BaSrNi2O6 [P-6m2]; r2SCAN and r2SCAN+U; largest electrons' part of the Pockels coefficient: 0.09 pm/V